First-principles data

V6AlFeN2 (space group Amm2) by DFT (PBEsol) -> mass density 6.159 g/cm³, average distance from each atom to its closest neighbor 2.078 Å, lattice constant a 7.824 Å, b-axis lattice constant 2.833 Å, unit-cell edge length c 10.13 Å, mean Fe–neighbor distance (8 nearest neighbors) 2.459 Å